rev-vdW-DF2 run on monoclinic Hf3Zr2Se10 (No. 12), 2D slab, 1L nanosheet finished: ionization potential = 5.81 eV
r2SCAN run on orthorhombic Ga2AlN2P (1 0 0) surface (No. 44), 10.2 Å slab finished: ionization potential = 5.63 eV
MGGAC run on tetragonal Ca2PdH4 (1 0 0) surface (No. 139), 7.0 Å slab finished: ionization potential = 3.35 eV
r2SCAN+rVV10 run on Pt4S3Se5, 2D slab (remark: doubtful) finished: ionization potential = 5.90 eV
r2SCAN run on orthorhombic NaIn2I3 (0 0 1) surface (No. 71), 21.5 Å slab finished: ionization potential = 5.03 eV
r2SCAN+rVV10 run on tetragonal CuHg2BS4 (1 0 0) surface (No. 82), 10.9 Å slab finished: ionization potential = 5.79 eV
MS-B86bl run on SnPtO4, neutral missing Sn atom (VSn) in a sheet, 36-atom supercell finished: ionization potential = 7.23 eV
PBEsol run on Ag2SiS3 (Cmc21), (100) surface, 17.1 Å film finished: ionization potential = 5.64 eV
HSEsol run on rhombohedral CuAlSe2 (11-20) surface (No. 160), 9.9 Å slab (remark: doubtful: this k-mesh is coarse for a metal) finished: ionization potential = 5.67 eV
HISS run on FeF2 (C2/m), (110) surface, 6.5 Å film (remark: not the ground state; doubtful: this k-mesh is coarse for a metal) finished: ionization potential = 6.56 eV
HSE03 run on hexagonal ScSH (11-20) surface (No. 187), 5.2 Å slab finished: ionization potential = 5.15 eV
r2SCAN run on RbNaMgO2, (001) film, about 9 Å thick (on the ordered crystal's own axes) finished: ionization potential = 3.59 eV
PBEsol+D3(BJ) run on monoclinic Mg2Cd3Se2Te3 (0 1 0) surface (No. 8), 8.9 Å slab finished: ionization potential = 5.64 eV
r2SCAN run on tetragonal Sr2Zn3As2O2 (1 0 0) surface (No. 139), 8.1 Å slab finished: ionization potential = 3.90 eV
HSE06 run on orthorhombic BaMg2S3 (0 1 0) surface (No. 71), 12.9 Å slab finished: ionization potential = 5.35 eV
r2SCAN run on orthorhombic MgHg2Te3 (0 1 0) surface (No. 44), 20.6 Å slab finished: ionization potential = 5.52 eV
TASK run on monoclinic Al6PAs5 (1 0 0) surface (No. 5), 12.0 Å slab finished: ionization potential = 5.81 eV
rMS-RPBEl run on rhombohedral Sb2S2Te (No. 166), 2D slab, N = 3 layers finished: ionization potential = 5.67 eV
rVV10 run on monoclinic MoVPt2Se8 (No. 3), 2D slab, 1L nanosheet finished: ionization potential = 5.06 eV
LDA run on tetragonal Ca4BiTe2I (1 0 0) surface (No. 139), 15.8 Å slab finished: ionization potential = 4.38 eV
r2SCAN+rVV10 run on LiZnCl3, neutral missing Cl atom (VCl) (2-fold site) in a sheet, 40-atom supercell (remark: doubtful) finished: ionization potential = 6.19 eV
HISS run on SrMgGe (Pnma), (001) surface, 8.5 Å film finished: ionization potential = 2.52 eV
PBEsol run on CsPbTlCl6 (P312), (11-20) surface, 14.4 Å film finished: ionization potential = 6.82 eV
TASK run on rhombohedral Li4CaSb2 (11-20) surface (No. 166), 9.3 Å slab finished: ionization potential = 3.91 eV